HfZrO4 (Pc), La on Zr's site next to interstitial H, polar orthorhombic phase, Hf and Zr in alternate (001) planes, charge 0 by r2SCAN meta-GGA (remark: such values missed their lab check, which had only other elements; the frozen core may make Hf's shifts 10 to 20% too large) => initial-state Hf 4f core-level binding energy shift relative to the pristine crystal for an atom 2.7 Å from the defect center 0.03 eV, initial-state Hf 4f core-level binding energy shift relative to the pristine crystal for an atom 3.8 Å from the defect center -0.15 eV